Calculated properties

PBEsol ΔSCF on r²SCAN+rVV10 geometries run on bare TiN(100), surface Ti atom (bonded to 5 N, and to N of the adsorbate; 0.1 Å below the adsorbate-free surface's top heavy atom) beside intact adsorbed NH3, coverage 0.86 per nm² (remark: its lab check passed, but had no case like this) finished: titanium 2p3/2 core-electron binding energy shift (ΔCEBE) from the same level in the substrate = 0.11 eV